According to G0W0@ωB97X-D3(BJ)//ωB97X-D3(BJ), gaseous La(SH)3 (name: tris(sulfanyl)lanthanum) (remark: not checked against measurements) has an E$_B$ of occupied level 7 (numbered from the HOMO, degenerate levels grouped) of 21.6 eV, an E$_B$ of occupied level 8 (numbered from the HOMO, degenerate levels grouped) of 26.6 eV and an E$_B$ of occupied level 9 (numbered from the HOMO, degenerate levels grouped) of 26.7 eV.

At the G0W0@ωB97X-D3(BJ)//ωB97X-D3(BJ) level, gaseous GeF(OH) (name: fluoro(hydroxo)germanium) (remark: not checked against measurements) shows an E$_B$ of occupied level 7 (numbered from the HOMO, degenerate levels grouped) of 31.2 eV and an E$_B$ of occupied level 8 (numbered from the HOMO, degenerate levels grouped) of 35.7 eV.

According to G0W0@ωB97X-D3(BJ)//ωB97X-D3(BJ), gaseous GeCl2(NMe2)2 (name: dichlorobis(dimethylamino)germane) has an E$_B$ of occupied level 7 (numbered from the HOMO, degenerate levels grouped) of 13.1 eV, an E$_B$ of occupied level 8 (numbered from the HOMO, degenerate levels grouped) of 13.4 eV, an E$_B$ of occupied level 9 (numbered from the HOMO, degenerate levels grouped) of 13.4 eV, an E$_B$ of occupied level 10 (numbered from the HOMO, degenerate levels grouped) of 14.2 eV, an E$_B$ of occupied level 11 (numbered from the HOMO, degenerate levels grouped) of 15.1 eV and an E$_B$ of occupied level 12 (numbered from the HOMO, degenerate levels grouped) of 15.5 eV.

At the G0W0@ωB97X-D3(BJ)//ωB97X-D3(BJ) level, gaseous B(NHMe)3 (name: tris(methylamino)borane) shows an E$_B$ of occupied level 7 (numbered from the HOMO, degenerate levels grouped) of 14.7 eV, an E$_B$ of occupied level 8 (numbered from the HOMO, degenerate levels grouped) of 15.1 eV, an E$_B$ of occupied level 9 (numbered from the HOMO, degenerate levels grouped) of 16.8 eV and an E$_B$ of occupied level 10 (numbered from the HOMO, degenerate levels grouped) of 17.5 eV.

At the G0W0@ωB97X-D3(BJ)//ωB97X-D3(BJ) level, gaseous WCl2Br2 (name: dibromodichlorotungsten) (remark: not checked against measurements) shows an E$_B$ of occupied level 7 (numbered from the HOMO, degenerate levels grouped) of 12.5 eV, an E$_B$ of occupied level 8 (numbered from the HOMO, degenerate levels grouped) of 12.8 eV, an E$_B$ of occupied level 9 (numbered from the HOMO, degenerate levels grouped) of 13.1 eV, an E$_B$ of occupied level 10 (numbered from the HOMO, degenerate levels grouped) of 13.2 eV, an E$_B$ of occupied level 11 (numbered from the HOMO, degenerate levels grouped) of 13.5 eV and an E$_B$ of occupied level 12 (numbered from the HOMO, degenerate levels grouped) of 13.7 eV.

According to G0W0@ωB97X-D3(BJ)//ωB97X-D3(BJ), gaseous As(SiH3) (name: (silyl)arsenic) (remark: not checked against measurements) has an E$_B$ of occupied level 7 (numbered from the HOMO, degenerate levels grouped) of 18.9 eV and an E$_B$ of occupied level 8 (numbered from the HOMO, degenerate levels grouped) of 20.0 eV.

At the G0W0@ωB97X-D3(BJ)//ωB97X-D3(BJ) level, gaseous GeClBr2 (name: dibromochlorogermyl radical) (remark: not checked against measurements) shows an E$_B$ of occupied level 7 (numbered from the HOMO, degenerate levels grouped) of 12.2 eV, an E$_B$ of occupied level 8 (numbered from the HOMO, degenerate levels grouped) of 12.7 eV, an E$_B$ of occupied level 9 (numbered from the HOMO, degenerate levels grouped) of 13.0 eV, an E$_B$ of occupied level 10 (numbered from the HOMO, degenerate levels grouped) of 13.4 eV, an E$_B$ of occupied level 11 (numbered from the HOMO, degenerate levels grouped) of 13.6 eV and an E$_B$ of occupied level 12 (numbered from the HOMO, degenerate levels grouped) of 13.7 eV.

According to G0W0@ωB97X-D3(BJ)//ωB97X-D3(BJ), gaseous AuMe2(PMe3) (name: dimethyl(trimethylphosphine)gold) (remark: not checked against measurements) has an E$_B$ of occupied level 7 (numbered from the HOMO, degenerate levels grouped) of 10.3 eV, an E$_B$ of occupied level 8 (numbered from the HOMO, degenerate levels grouped) of 10.5 eV, an E$_B$ of occupied level 9 (numbered from the HOMO, degenerate levels grouped) of 11.7 eV, an E$_B$ of occupied level 10 (numbered from the HOMO, degenerate levels grouped) of 12.5 eV, an E$_B$ of occupied level 11 (numbered from the HOMO, degenerate levels grouped) of 12.7 eV and an E$_B$ of occupied level 12 (numbered from the HOMO, degenerate levels grouped) of 12.8 eV.

According to G0W0@ωB97X-D3(BJ)//ωB97X-D3(BJ), gaseous SiCl(OEt) (name: chloro(ethoxo)silicon) has an E$_B$ of occupied level 7 (numbered from the HOMO, degenerate levels grouped) of 16.7 eV and an E$_B$ of occupied level 8 (numbered from the HOMO, degenerate levels grouped) of 17.9 eV.

According to G0W0@ωB97X-D3(BJ)//ωB97X-D3(BJ), gaseous AsI (name: arsenic monoiodide) (remark: not checked against measurements) has an E$_B$ of occupied level 7 (numbered from the HOMO, degenerate levels grouped) of 18.7 eV and an E$_B$ of occupied level 8 (numbered from the HOMO, degenerate levels grouped) of 22.1 eV.

At the G0W0@ωB97X-D3(BJ)//ωB97X-D3(BJ) level, gaseous CHI3 (name: triiodomethane) shows an E$_B$ of occupied level 7 (numbered from the HOMO, degenerate levels grouped) of 19.4 eV.

According to G0W0@ωB97X-D3(BJ)//ωB97X-D3(BJ), gaseous AlF(NH2) (name: amidofluoroaluminium) (remark: not checked against measurements) has an E$_B$ of occupied level 7 (numbered from the HOMO, degenerate levels grouped) of 16.3 eV, an E$_B$ of occupied level 8 (numbered from the HOMO, degenerate levels grouped) of 16.8 eV, an E$_B$ of occupied level 9 (numbered from the HOMO, degenerate levels grouped) of 26.5 eV and an E$_B$ of occupied level 10 (numbered from the HOMO, degenerate levels grouped) of 35.6 eV.

At the G0W0@ωB97X-D3(BJ)//ωB97X-D3(BJ) level, gaseous HfMe(NMe2) (name: (dimethylamido)(methyl)hafnium) (remark: not checked against measurements; the spin-orbit correction may lower a closed shell slightly too much) shows an E$_B$ of occupied level 7 (numbered from the HOMO, degenerate levels grouped) of 14.1 eV, an E$_B$ of occupied level 8 (numbered from the HOMO, degenerate levels grouped) of 15.3 eV, an E$_B$ of occupied level 9 (numbered from the HOMO, degenerate levels grouped) of 15.7 eV, an E$_B$ of occupied level 10 (numbered from the HOMO, degenerate levels grouped) of 16.0 eV, an E$_B$ of occupied level 11 (numbered from the HOMO, degenerate levels grouped) of 20.1 eV and an E$_B$ of occupied level 12 (numbered from the HOMO, degenerate levels grouped) of 21.3 eV.

According to G0W0@ωB97X-D3(BJ)//ωB97X-D3(BJ), gaseous GeHI2 (name: diiodogermyl radical) (remark: not checked against measurements) has an E$_B$ of occupied level 7 (numbered from the HOMO, degenerate levels grouped) of 12.0 eV, an E$_B$ of occupied level 8 (numbered from the HOMO, degenerate levels grouped) of 12.3 eV, an E$_B$ of occupied level 9 (numbered from the HOMO, degenerate levels grouped) of 12.8 eV, an E$_B$ of occupied level 10 (numbered from the HOMO, degenerate levels grouped) of 16.8 eV, an E$_B$ of occupied level 11 (numbered from the HOMO, degenerate levels grouped) of 17.4 eV and an E$_B$ of occupied level 12 (numbered from the HOMO, degenerate levels grouped) of 21.2 eV.